Simulation summary

PET-OMat-S (machine-learned potential) run on Sc4SnBiN2 (space group P-6m2) finished: elastic stiffness constant C44 = 49.22 GPa, Poisson's ratio ν_H in the Hill approximation = 0.266, longitudinal acoustic velocity (polycrystalline average) = 5.288 km s⁻¹, polycrystalline shear wave velocity = 2.988 km s⁻¹, elastic Debye temperature θ_D = 380.4 K
SevenNet-0 (machine-learned potential) run on Sc2Pt2Ga3Al (space group Cm) finished: E_form = -0.90 eV/atom
rMS-RPBEl run on BaPtAl₂ (001) surface (space group #63), film 3.7 angstroms in thickness (remark: doubtful: it includes the strain energy of another functional's geometry) finished: γ_surf = 0.99 J m-2
r2SCAN+rVV10 run on AgAuGa₂Se₄ (space group #82), Sn at the Ga position (site 1 of 2), sublattice concentration 1/10 finished: substitution energy E_sub = 1.50 eV
r2SCAN meta-GGA run on SrBe₂P₂ (101) surface (space group #139), film 10.5 angstroms in thickness finished: CBM depth below vacuum = 3.82 eV
PET-MAD-S 1.6 (machine-learned potential) run on NaCl-type HgPo finished: G_Hill = 16.68 GPa, Hill-averaged Young's modulus = 44.43 GPa, elastic stiffness constant C11 = 67.64 GPa, elastic stiffness constant C12 = 32.08 GPa, elastic stiffness constant C44 = 15.99 GPa, Poisson's ratio ν_H in the Hill approximation = 0.331
r2SCAN+SOC run on cubic perovskite BaNbO₃ (space group #221), Na at the Nb position, sublattice concentration 1/8 (remark: doubtful) finished: near-Fermi-level density of states (DOS, window half-width ≈ 0.4 eV) = 0.187 states/eV per atom
DFT (PBEsol) run on Mg₄La₃ (space group #139), neutral La monovacancy (next to 8 La and 4 Mg), 35-atom supercell, La-rich conditions finished: defect formation enthalpy ΔH_f = 1.45 eV
r2SCAN meta-GGA run on In3Al5P6Sb2 (space group Cm), neutral P vacancy (site 1 of 6), 48-atom cell finished: near-Fermi-level density of states (DOS, window half-width ≈ 0.4 eV) = 0.088 states/eV per atom
DFT-LDA run on Ba₂Cu₃O₅ (100) surface (space group #65), film 5.9 angstroms in thickness (remark: doubtful: it includes the strain energy of another functional's geometry) finished: γ_surf = 1.03 J m-2
HISS run on LaIrRhAs₂ (space group #129) finished: theoretical E_gap = 0.00 eV
HISS run on HfZr2N (space group Immm), neutral O interstitial, 36-atom cell finished: near-Fermi-level density of states (DOS, window half-width ≈ 0.4 eV) = 0.354 states/eV per atom